Ta6C5 (space group Cmmm)
functional: DFT (r2SCAN)
E_form: -0.64 eV per atom

HfCu6Ga4Al2 (space group Immm)
functional: DFT (PBEsol)
E_form: -0.26 eV per atom

Mn3GaC2 (space group P63/mmc)
functional: DFT (r2SCAN)
E_form: -0.09 eV per atom

Ti2Ga3Y3O12 (space group Ia-3d)
functional: DFT (r2SCAN)
E_form: -3.06 eV per atom

Fe2ThSi (space group Cmcm)
functional: r2SCAN+rVV10
E_form: -0.25 eV per atom

Nb8Sn3SrO24 (space group P1)
functional: DFT (r2SCAN)
E_form: -2.71 eV per atom

BiCsTe2 (space group P63/mmc)
functional: r2SCAN+rVV10
E_form: -0.74 eV per atom

manganese tantalate (space group P42/mnm)
functional: r2SCANh
E_form: -2.93 eV per atom

Ag24As7O32P (space group P-4)
functional: hybrid DFT (HSE06)
E_form: -0.72 eV per atom

calcium telluride (space group P63/mmc)
functional: DFT (r2SCAN)
E_form: -1.78 eV per atom
expt.: CaTe (B1, Fm-3m): formation enthalpy -263.6 kJ/mol (298.15 K)

Th25LaBa5P32 (space group P2/m)
functional: DFT (r2SCAN)
E_form: -1.65 eV per atom

PdGeTeO6 (space group P312)
functional: DFT (r2SCAN)
E_form: -1.12 eV per atom

Pd7Ni5 (space group C2/m)
functional: DFT (r2SCAN)
E_form: 0.01 eV per atom

VTi2C3 (space group C2/m)
functional: DFT (r2SCAN)
E_form: -0.84 eV per atom

Cs10Si4Te3 (space group P-42m)
functional: r2SCAN+rVV10
E_form: -0.72 eV per atom

bismuth dioxide (space group Pna21)
functional: DFT (r2SCAN)
E_form: -1.10 eV per atom